Simulation summary

* NaMoO3 (space group Pnma): r²SCAN smallest principal plasma frequency 5.14 eV, largest principal plasma frequency 5.23 eV, root-mean-square Fermi speed ⟨v_F²⟩^(1/2) 7.37 10⁵ m/s, ρ × λ 13.5 10⁻¹⁶ Ω m², best-axis resistivity scaling figure of merit ρ0 × λ 13.3 10⁻¹⁶ Ω m², ρ0λ along the worst transport axis 13.7 10⁻¹⁶ Ω m²